Simulation summary

amorphous SiO$_2$ with 4.1×10¹⁴ OH/cm², trimethoxy(propyl)silane adsorbed, 1.45 nm² of surface per supercell by transition-state theory on rev-vdW-DF2//r²SCAN+rVV10 (remark: not checked against measurements; one patch of a glass that a learned potential made; the slab has a lower form) → Arrhenius activation energy of molecular desorption (250 °C) 1.25 eV, log10 of the rate constant of molecular desorption in s⁻¹ (150 °C) 5.6, log10 of the rate constant of molecular desorption in s⁻¹ (250 °C) 8.5, log10 of the rate constant of molecular desorption in s⁻¹ (350 °C) 10.4, log10 of the rate constant of molecular desorption in s⁻¹ (450 °C) 11.8